First-principles data

- monoclinic Zr<sub>3</sub>PdSi<sub>3</sub> in C2/m: r2SCAN minimum first-shell distance around Pd 2.383 angstrom, longest Pd–neighbour distance in the first coordination sphere 2.510 angstrom
- monoclinic BaPd<sub>2</sub>S<sub>4</sub> in P2<sub>1</sub>/m: r2SCAN minimum first-shell distance around Pd 2.330 angstrom, longest Pd–neighbour distance in the first coordination sphere 2.347 angstrom